| Crystal | Functional | Shortest N-N distance [Å] | Shortest N-Ti distance [Å] | Shortest Ti-Ti distance [Å] |
|---|---|---|---|---|
| Σ9 (221)[1-10] symmetric tilt grain boundary in rock-salt TiN | r2SCAN | 2.72 | 1.94 | 2.74 |